Task: estimate the r²SCAN on HSE06 geometries result for Cd on Ga's site next to Mg on Ga's site in wurtzite GaN (space group P63mc) (charge 0, spin 1, about Cs symmetry, nucleus: Ga with 4 N at 1.92 to 1.94 Å, 1.92 Å from the atom with the most spin, mean of 2 alike) (remark: the isotropic part lacks core polarization; in a test radical the isotropic part was over 25% off the all-electron value).
Answer: gallium-69 contact hyperfine constant -50.5 MHz and ⁶⁹Ga anisotropic hyperfine parameter b (A∥ = a + 2b) -0.66 MHz

Task: estimate the hybrid DFT (HSE06) result for Ti_Ga–Oᵢ in β-Ga₂O₃ (charge 0, spin 1/2, on the Ga site with 6 O at a mean 2.00 Å, about C1 symmetry, nucleus: Ga with 4 O at 1.83 to 1.90 Å, 2.38 Å from the atom with the most spin) (remark: this charge is never the stable one; the isotropic part lacks core polarization).
Answer: gallium-69 contact hyperfine constant -35.2 MHz and ⁶⁹Ga anisotropic hyperfine parameter b (A∥ = a + 2b) -0.87 MHz